transition-state theory on RPBE with PBEsol's prefactor predicts that a single adsorbed Ru atom at a B step on Ru(0001) with a triangular microfacet and an ordered Mn in every third edge site (remark: the same calculation in r2SCAN+rVV10 missed its lab check on barriers; the saddle is unconfirmed; functionals disagree on its spin; the added element's arrangement is assumed) has a rate per path of descending the step by a hop (25 °C) of 3.0 s⁻¹, a rate per path of descending the step by a hop (100 °C) of 730 s⁻¹, a rate per path of descending the step by a hop (250 °C) of 380000 s⁻¹ and a rate per path of descending the step by a hop (400 °C) of 1.2e+07 s⁻¹. r²SCAN predicts that C_As at the As core of the Lomer edge dislocation in gallium(III) arsenide (F-43m) (Burgers vector 1/2⟨110⟩, line along ⟨110⟩, glide plane (001), core structure: 5/7 ring, one defect per 16.0 Å of line) (remark: the crystal between the cell's cores is strongly sheared) has a distance from C to its nearest atom (at the core, charge -1) of 1.96 Å, a Löwdin charge of C (at the core, charge -1) of -0.80 e, a distance of its best site from the core's centre (charge -1) of 4.3 Å and an excess Voronoi volume of its best site in the clean core (charge -1) of -10.4 %. r2SCAN on HSE06 geometries gives F on O's site in HfZrO4 (Pc) (polar orthorhombic phase, Hf and Zr in alternate (001) planes, charge 0, spin 1/2, on the O site with 1 Hf and 2 Zr at a mean 2.11 Å, about C1 symmetry) a net spin on all the F atoms of 0.01 electrons, a net spin on all the Hf atoms of 0.13 electrons, a net spin on all the O atoms of 0.28 electrons and a net spin on all the Zr atoms of 0.57 electrons. rev-vdW-DF2//r2SCAN+rVV10 gives the reaction SiH4 → SiH3* + H* on dehydrated surface of amorphous SiO2 bearing strained, exposed Si centers and 1.4 free OH groups per square nanometer (supercell area of 1.45 nm²) (remark: not checked against measurements; one patch of a glass that a learned potential made; the slab has a lower form) a reaction energy (from the separated reactants to the adsorbed products) of -1.37 eV. CCSD(T)//PBE0-D3(BJ) gives the gas-phase reaction TiCp2Cl2 + H2O → TiCpCl2(OH) + CpH (remark: not checked against measurements; the barrier from the reactants' complex may be much higher) an activation enthalpy at 298 K (one step, from separated reactants) of 111.0 kJ/mol. r2SCAN+rVV10 gives NH3 adsorbed on bare GaP(110) (coverage 0.80 per nm², intact) a net Bader charge on the adsorbate of 0.10 e and a vacuum level shift on adsorption of -0.61 eV. optB88-vdW//r2SCAN+rVV10 predicts that the reaction O-H* + MoO2Cl2 → O-MoO2Cl* + HCl at a full inhibitor layer of bis(dimethylamino)dimethylsilane (bound by SiMe2(NMe2)2 + H* → SiC4H12N* + C2H7N; 2.0 per nm²), less one molecule per cell, on non-crystalline TiO2 with 4.1 surface OH groups per square nanometer (supercell area of 1.46 nm²) (remark: not checked against measurements; one patch of a glass that a learned potential made) has a transition-state energy (relative to the separated reactants) of -0.23 eV, an activation barrier (from the adsorbed state) of 0.81 eV, a shift of the transition-state energy by the inhibitor (inhibited less uninhibited surface, each at its best site) of 0.55 eV, a reaction energy (from the separated reactants to the adsorbed products) of -0.82 eV and a reaction energy (from the separated reactants to the separated products) of -0.42 eV. transition-state theory with Eckart tunneling on CCSD(T)//ωB97X-D3(BJ) gives the gas-phase protolysis SiCl(CH3)3 + CH3OH → SiCl(CH3)2(OCH3) + CH4 (remark: the same calculation in ωB97M-V missed its lab check on rates) a log10 of the rate constant in cm³ molecule⁻¹ s⁻¹ (100 °C, high-pressure limit) of -37.0, a log10 of the rate constant in cm³ molecule⁻¹ s⁻¹ (200 °C, high-pressure limit) of -32.3, a log10 of the rate constant in cm³ molecule⁻¹ s⁻¹ (300 °C, high-pressure limit) of -29.2 and a log10 of the rate constant in cm³ molecule⁻¹ s⁻¹ (400 °C, high-pressure limit) of -26.9. r2SCAN + Landauer transport predicts that the Σ37 (610)[001] symmetric tilt grain boundary in fcc Ag (remark: this method missed its lab check) has a specific resistance of 0.0819 fΩ m², a mean electron reflection probability of 6.62 % and a Landauer conductance per area of 0.8078 ×10¹⁵ S/m². r2SCAN+rVV10 predicts that Ruddlesden-Popper Sr2TiO4 with 1 Ti replaced by Hf per 4 formula units (stress-free P4/m structure, axes of the undistorted Ruddlesden-Popper cell, a ≤ b) (remark: not checked against measurements) has a lattice constant a of 3.914 Å, a lattice constant b of 3.914 Å, a lattice constant c of 12.670 Å, a volume per formula unit of 97.06 Å³ and a mean bond angle at the anions that join octahedra of 172.6 degrees. ωB97M-V/SMD//B3LYP-D4 predicts that the aqueous cleavage of the Si-N bond of Si(OPO(OH)2)(OH)2-NHSiH3 (a cluster model of nitride in phosphoric acid) by F⁻ (3 further explicit waters, etchant at 1 mol/L, associative path) (remark: this method missed its lab check) has a Gibbs energy of the reactant complex relative to the separated reactants (25 °C) of -31.9 kJ/mol, a Gibbs energy of the first transition state relative to the separated reactants (Si-F forms and H transfer, 25 °C) of -4.9 kJ/mol, a Gibbs energy of the first intermediate relative to the separated reactants (adduct, 25 °C) of -38.7 kJ/mol, a Gibbs energy of the second transition state relative to the separated reactants (2 H transfers, 25 °C) of -0.8 kJ/mol, a Gibbs energy of the second intermediate relative to the separated reactants (adduct, 25 °C) of -43.5 kJ/mol and a Gibbs energy of the third transition state relative to the separated reactants (Si-N breaks, 25 °C) of -34.7 kJ/mol. RPBE on r2SCAN+rVV10 geometries gives a wurtzite-phase GaN (0001) layer between two grounded O-terminated RuO2 (101) contacts (8 cation layers, rutile RuO2 strained to match the film, single-domain state) (remark: the same calculation in r2SCAN+rVV10 missed its lab check; the electrode is strained by up to 5.2%; an electrode reconstructed; an interface reacted; includes any change in the interface's bonding) a change in the electron barrier on polarization switching (pointing away from the electrode minus toward it) of 0.74 eV. r2SCAN+rVV10 predicts that the reaction Ga-O + H2O → Ga-OH + H-O of one molecule with one Ga-O bond in a-Ga2O3 (initial state with the molecule next to one typical site: 1.84 Å bond, target Ga with 4 O neighbors, leaving O with 3 Ga neighbors, angles to the bond 114° and 114°) (remark: a learned potential made the glass; other bonds change too) has a distance from the attacked Ga to the leaving O of 1.84 Å, a distance from the attacked Ga to the molecule's O of 2.32 Å, a distance from the molecule's O to the transferred H of 0.98 Å and a distance from the leaving O to the transferred H of 4.05 Å. HSE06 gives V_Al in B3 aluminum arsenide (global-minimum configuration found for each charge state) (remark: the same atoms are lower as another defect; the spin is unsure; not checked against measurements) a change in formation energy at a hydrostatic volume change of -1.5% (charge +1, Fermi level at the valence band top) of 27 meV, a change in formation energy at a hydrostatic volume change of +1.5% (charge +1, Fermi level at the valence band top) of -49 meV, a change in formation energy at +2% biaxial strain in the (001) plane in the most favourable orientation (charge +1, Fermi level at the valence band top) of -16 meV, a change in formation energy at -1% strain under uniaxial stress along [110] in the most favourable orientation (charge +1, Fermi level at the valence band top) of 58 meV and a change in formation energy at +1% strain under uniaxial stress along [110] in the most favourable orientation (charge +1, Fermi level at the valence band top) of 1 meV. LAK ΔSCF on r2SCAN geometries gives an In atom (with a share of the trapped electrons; neighbours O at 2.10, 2.14, 2.25 and 2.41 Å; nearest metal Ga at 2.60 Å; 4.86 Å from the defect) at interstitial H (charge -1; as a hydroxyl; nearest metals Ga at 2.5 Å, In at 2.5 Å, Ga at 2.6 Å, Ga at 3.0 Å and Ga at 3.0 Å) in In-Ga-Zn oxide (amorphous, 2:3:1 metal atomic ratio) (remark: not checked against measurements; a learned potential made the glass; it may ionize in a larger cell; metals trap two of the electrons, and in HSE06 such forms are almost never as stable as charge +1; without the cell's charged background, about 0.2 eV higher per unit of positive charge) a core-level In 3d binding-energy shift (relative to its element's mean in the defect-free film) of -0.57 eV. RPBE-D3//r2SCAN+rVV10 predicts that InMe3 adsorbed on Si(111), with one Cl on each top Si atom (coverage 0.87 per nm², reacted: split into InC2H6Cl (with Cl from the surface, unbound) and CH3 (on Si), 1 In-C bond opened) (remark: not checked against measurements; other products may be lower) has a reactive adsorption energy from the gas (negative if exothermic) of -1.41 eV. r2SCAN+rVV10//rev-vdW-DF2 gives the dissociation of adsorbed CH3CH(CH3)NC(CH3)N into adsorbed CH3CH(CH2)NC(CH3)N and H on the Al/Co-terminated CoAl(110) surface (remark: the same calculation in rev-vdW-DF2 missed its lab check; the energy of spin polarization is rev-vdW-DF2's; the slab's lower magnetic state isn't used) an activation barrier from the adsorbed reactant of 0.31 eV. transition-state theory on HSE06-D3(BJ)//r2SCAN+rVV10 predicts that dicarbonyl(methylcyclopentadienyl)(nitrosyl)molybdenum adsorbed on amorphous Si3N4 with 4.3 NH2 and 4.3 NH per nm² (1.16 nm² cell, gas at 10 Pa) (remark: not checked against measurements; one patch of a glass that a learned potential made; the slab has a lower form) has a log10 of the equilibrium fractional coverage by the intact molecule, ignoring reactions (250 °C) of -5.3. PBEsol ΔSCF on r2SCAN geometries gives a W_In-N_O pair in IGZO (P2/m) (Ga and Zn ordered in rows, charge +2, on the In site with 6 O at 2.17 to 2.23 Å and the O site with 1 Ga at 1.94 Å and 3 In at 2.21 to 2.23 Å, atom: O with 1 W at 1.96 Å, 1 Zn at 2.09 Å and 2 In at 2.27 to 2.31 Å, 2.0 Å from the defect) (remark: such values missed their lab check) a core-level O 1s binding-energy shift (relative to the same site in the perfect crystal) of 1.12 eV and a core-level O 1s binding-energy shift (relative to the mean over O's sites in the perfect crystal) of 0.89 eV. TASK on r2SCAN+rVV10 geometries predicts that wurtzite Al0.67Sc0.33N(0001) sandwiched between short-circuited Ru(0001) electrodes (ordered-alloy slab of 6 cation planes, minority cations forming zigzag chains, hcp Ru strained to be commensurate with the slab, abrupt single-domain approximation) (remark: not checked against measurements; the film is so thin that its interfaces distort its middle) has an out-of-plane electric field in the film (negative if it opposes the polarization) of 4.1 MV/cm. r2SCAN ΔSCF on r2SCAN+rVV10 geometries gives a surface Zr atom (bonded to 6 O, and to N of the adsorbate; 0.9 Å below the adsorbate-free surface's top heavy atom; one of 3 alike) beside reacted Zr(NMe2)4 (split into C6H18N3Zr (on O and Zr) and C2H6N (on Zr)) on bare m-ZrO2(-111) surface (adsorbed at a surface density of 0.75 × 10¹⁴ per cm²) (remark: its lab check passed, but had no case like this; other products may be lower; less sure for a transition metal in a compound) a core-level Zr 3d5/2 binding-energy shift (relative to the substrate's own line) of -0.17 eV, an initial-state part of the Zr 3d5/2 shift (relative to the substrate's own line) of -0.12 eV and a final-state (screening) part of the Zr 3d5/2 shift (relative to the substrate's own line) of -0.05 eV. r2SCAN+rVV10 predicts that aniline adsorbed on Ge(100)-(2×1), with one H on each dimer atom (molecularly adsorbed at 0.78 per nm²) has a shortest nonbonded distance from adsorbate C to surface H of 2.62 Å. r2SCAN+rVV10 gives a ferroelectric o-phase (Pca21) Hf0.5Zr0.5O2 (001) layer between two grounded W (110) contacts (8 cation planes thick, ordered alloy, at +2% biaxial strain, bcc W strained to fit the film, abrupt single-domain model, polarization counted from cubic fluorite, at the interface that the polarization points away from) (remark: not checked against measurements) an areal density of contacts from the film's O to the electrode's W of 18.2 per nm², a shortest length of contacts from the film's O to the electrode's W of 2.06 Å, a mean length of contacts from the film's O to the electrode's W of 2.18 Å, an areal density of contacts from the film's Hf to the electrode's W of 14.6 per nm², a shortest length of contacts from the film's Hf to the electrode's W of 2.92 Å and a mean length of contacts from the film's Hf to the electrode's W of 3.52 Å. ωB97M-V//ωB97X-D3(BJ) gives gaseous SbH2(iPr) (name: dihydrido(isopropyl)antimony) (remark: not checked against measurements; the ion is at best metastable) an adiabatic electron affinity of -0.67 eV and an anion vertical detachment energy of 0.52 eV.